Simulation summary

r²SCAN+rVV10//rev-vdW-DF2 predicts that Os(CO)₄Cl₂(s) (molecular crystal, space group C2/c, Z = 2 in the primitive cell) (remark: the same calculation in rev-vdW-DF2 missed its lab check on differences between like compounds) has a static sublimation energy (no vibrations) of 103.7 kJ/mol and a sublimation enthalpy at 298 K of 98.4 kJ/mol.
rev-vdW-DF2 gives solid Fe(C7H6N)(C5H5) (C7H6N has SMILES N#CC[c-]1cccc1) (molecular crystal, space group P21/c, 4 formula units per primitive cell) (remark: this method missed its lab check on differences between like compounds; this functional's sublimation energies depend on the pseudopotentials) a static sublimation energy (no vibrations) of 106.1 kJ/mol, a sublimation enthalpy at 298 K of 100.5 kJ/mol, an energy to separate the crystal into unrelaxed molecules of 113.3 kJ/mol and an energy change of a free molecule on relaxing from its shape in the crystal of -7.3 kJ/mol.
r²SCAN-D4//rev-vdW-DF2 gives solid Os(cod)(C6H4F2) (C6H4F2 has SMILES Fc1ccc(F)cc1) (molecular crystal, s.g. P212121, 4 f.u. per primitive cell, hypothetical, ruthenium-analogue packing) (remark: the same calculation in rev-vdW-DF2 missed its lab check on differences between like compounds) a static sublimation energy (no vibrations) of 97.2 kJ/mol, a sublimation enthalpy at 298 K (estimated as the static energy minus 2RT) of 92.3 kJ/mol and a D4 dispersion part of the static sublimation energy of 62.4 kJ/mol.
rev-vdW-DF2 predicts that solid Co(tmeda)(C4H14NSi2)2 (C4H14NSi2 has SMILES C[SiH](C)[N-][SiH](C)C) (molecular crystal, space group P21/c, 4 formula units per primitive cell) (remark: this method missed its lab check on differences between like compounds; this functional's sublimation energies depend on the pseudopotentials) has a static sublimation energy (no vibrations) of 141.2 kJ/mol, a sublimation enthalpy at 298 K (estimated as the static energy minus 2RT) of 136.3 kJ/mol, an energy to separate the crystal into unrelaxed molecules of 145.1 kJ/mol and an energy change of a free molecule on relaxing from its shape in the crystal of -3.9 kJ/mol.
rev-vdW-DF2 gives solid Ir(C9H15O2)3 (C9H15O2 has SMILES CCCCC(C(C)=O)=C(C)[O-]) (molecular crystal, space group P-1, 2 formula units per primitive cell, hypothetical packing copied from the Co analogue) (remark: this method missed its lab check on differences between like compounds; this functional's sublimation energies depend on the pseudopotentials) a static sublimation energy (no vibrations) of 204.0 kJ/mol, a sublimation enthalpy at 298 K (estimated as the static energy minus 2RT) of 199.0 kJ/mol, an energy to separate the crystal into unrelaxed molecules of 221.2 kJ/mol and an energy change of a free molecule on relaxing from its shape in the crystal of -17.2 kJ/mol.
r²SCAN-D4//rev-vdW-DF2 gives solid Ce(C13H32N3Si2)2(C6H16NSi) (C13H32N3Si2 has SMILES CC(C)N=C([N-]C(C)C)N([Si](C)(C)C)[Si](C)(C)C, C6H16NSi has SMILES CC(C)[N-][Si](C)(C)C) (P21/c molecular crystal with 4 formula units in the primitive unit cell) (remark: the same calculation in rev-vdW-DF2 missed its lab check on differences between like compounds) a static sublimation energy (no vibrations) of 151.9 kJ/mol, a sublimation enthalpy at 298 K (estimated as the static energy minus 2RT) of 146.9 kJ/mol and a D4 dispersion part of the static sublimation energy of 122.8 kJ/mol.
r²SCAN-D4//rev-vdW-DF2 predicts that solid Zr(C11H20N3)(iPr-guan)(NMe2)2 (C11H20N3 has SMILES CC(C)(C)n1ccn(C(C)(C)C)c1=[N-]) (molecular crystal, s.g. P212121, 4 f.u. per primitive cell, hypothetical, titanium-analogue packing) (remark: the same calculation in rev-vdW-DF2 missed its lab check on differences between like compounds) has a static sublimation energy (no vibrations) of 128.7 kJ/mol, a sublimation enthalpy at 298 K (estimated as the static energy minus 2RT) of 123.7 kJ/mol and a D4 dispersion part of the static sublimation energy of 94.3 kJ/mol.
r²SCAN-D4//rev-vdW-DF2 gives solid Rh(C8H13O3)3 (C8H13O3 has SMILES CC([O-])=CC(=O)OC(C)(C)C) (molecular crystal, space group P21/c, 4 formula units per primitive cell, hypothetical packing copied from the Fe analogue) (remark: the same calculation in rev-vdW-DF2 missed its lab check on differences between like compounds) a static sublimation energy (no vibrations) of 142.8 kJ/mol, a sublimation enthalpy at 298 K (estimated as the static energy minus 2RT) of 137.9 kJ/mol and a D4 dispersion part of the static sublimation energy of 106.5 kJ/mol.
r²SCAN-D4//rev-vdW-DF2 gives the sublimation 1/2 Mg2(C9H21Si2)4(s) → MgC18H42Si4(g) (C9H21Si2 has SMILES C[Si](C)(C)C=C[CH-][Si](C)(C)C) (molecular solid, space group P21, 2 formula units in the primitive cell) (remark: the same calculation in rev-vdW-DF2 missed its lab check on differences between like compounds) a static sublimation energy (no vibrations) of 141.0 kJ/mol and a sublimation enthalpy at 298 K (estimated as the static energy minus 2RT) of 136.0 kJ/mol.
r²SCAN-D4//rev-vdW-DF2 gives solid Ga2(C8H5F3NO)2(OtBu)4 (C8H5F3NO has SMILES [O-]C(=Cc1ccccn1)C(F)(F)F) (molecular solid, space group: P21/c, formula units per primitive cell: 4, packing: hypothetical, from the Al analog) (remark: the same calculation in rev-vdW-DF2 missed its lab check on differences between like compounds) a static sublimation energy (no vibrations) of 150.7 kJ/mol, a sublimation enthalpy at 298 K (estimated as the static energy minus 2RT) of 145.7 kJ/mol and a D4 dispersion part of the static sublimation energy of 105.6 kJ/mol.